First-principles data

| Compound | System | Theory | Remark | Result |
|---|---|---|---|---|
| TiN (100), bare | reaction [CH3O3S]* + MoO2Cl2 → Cl* + [CH3O3S]MoO2Cl* at a full inhibitor layer of methanesulfonic acid (bound by MeSO3H → CH3SO3* + ½ H2; 5.6 per nm²), 1.78 nm² cell | rev-vdW-DF2//r2SCAN+rVV10 | not checked against measurements; from a constrained structure, not a true saddle | transition-state energy (relative to the separated reactants) 4.28 eV |
| bare W(110) | reaction MoO2(acac)2 → C10H13MoO6* + H* (by C-H scission; MoO2(acac)2 = bis(acetylacetonato)dioxomolybdenum) at a full inhibitor layer of aniline (bound by aniline → C6H6N* + ½ H2; 2.7 per nm²), 1.48 nm² cell | optB88-vdW//r2SCAN+rVV10 | not checked against measurements | transition-state energy (relative to the separated reactants) -0.57 eV; activation barrier (from the adsorbed state) 2.10 eV; shift of the transition-state energy by the inhibitor (inhibited less uninhibited surface, each at its best site) 4.61 eV |
| a-HfO2 with a surface OH coverage of 6.7 per nm² | reaction GaCl3 → GaCl2* + Cl* at a full inhibitor layer of aniline (bound by aniline + OH* → C6H6N* + H2O; 4.2 per nm²), less one molecule per cell,, 1.19 nm² cell | r2SCAN+rVV10 | not checked against measurements; one patch of a glass that a learned potential made | transition-state energy (relative to the separated reactants) -0.81 eV; activation barrier (from the adsorbed state) 0.39 eV; shift of the transition-state energy by the inhibitor (inhibited less uninhibited surface, each at its best site) 0.94 eV |
| bare Ru(10-10) | reaction Hf(NMe2)4 → C8H23HfN4* + H* (by C-H scission; Hf(NMe2)4 = tetrakis(dimethylamido)hafnium) at a full inhibitor layer of (dimethylamino)trimethylsilane (bound by SiMe3(NMe2) → SiC5H14N* + ½ H2; 2.2 per nm²), less one molecule per cell,, 0.92 nm² cell | rev-vdW-DF2//r2SCAN+rVV10 | not checked against measurements; its electronic state is in doubt; r2SCAN+rVV10's magnetism here may be an artefact | transition-state energy (relative to the separated reactants) -0.65 eV; shift of the transition-state energy by the inhibitor (inhibited less uninhibited surface, each at its best site) 3.20 eV; reaction energy (from the separated reactants to the adsorbed products) -1.50 eV |